Computed values

Au₃In (space group P6̄m2) by PBEsol → formation enthalpy 0.00 eV atom⁻¹